DFT results

[RPBE] BaSnTi2O6 [Amm2] (remark: doubtful: it relaxed to a cell whose proportions differ from the given one's by over 8%): formation energy from the elements = -2.52 eV atom⁻¹